Computed values

scandium(III) iodide (space group R-3, no. 148)
functional: r²SCAN+rVV10
scandium phonon band centre: 191 cm-1
iodine phonon band centre: 81 cm-1